DFT results

Y6Se3S2 (space group R-3m, No. 166) by DFT-r2SCAN => ρ_calc 5.22 g/cm³, formation energy with respect to competing phases 14 meV atom⁻¹, E_coh 5.39 eV atom⁻¹, Fermi-level density of states 0.45 per eV per atom
Ni3B (space group Pnma, No. 62), (210) surface plane, spin polarisation off by DFT (LDA) => γ_surf 3.17 J/m^2
ScTi3N4 (space group C2/m) by DFT-r2SCAN => ρ_calc 5.14 g/cm³, formation energy with respect to competing phases 9 meV atom⁻¹, E_coh 6.65 eV atom⁻¹, Fermi-level density of states 0.39 per eV per atom
TlHgY2 (space group Fm-3m, No. 225), (110) surface plane by RPBE => adsorption energy of atomic oxygen at the GGA-RPBE level -2.668 eV
In3ScS6 (space group R3, No. 146) by DFT-HSE06 => magnetic moment per atom 0.00 μB/atom
Zn4TeSe3 (space group I-42m, No. 121) by r2SCAN+rVV10 => ΔH_f -0.74 eV atom⁻¹
Zr15HfO32 (space group P1, No. 1) by G0W0 with spin-orbit coupling => calculated energy gap 5.60 eV
Pt3CaSi2 (space group C2/m, No. 12), (201) surface plane by DFT-r2SCAN => γ_surf 1.25 J/m^2
Bi2Sb2Te3 (space group R-3m), neutral Te vacancy, Te-rich by r2SCAN+rVV10 => E_f 1.77 eV
Ag2TeF6 (space group P42/mnm, No. 136) by r2SCAN+rVV10 => magnetic moment per atom 0.00 μB/atom
Pb3CuLa5 (space group P63/mcm, No. 193) by DFT-r2SCAN => bulk modulus K 49 GPa
Ca7PbTi16O40 (space group Fmm2) by r2SCANh => V/N 12.8 Å3/atom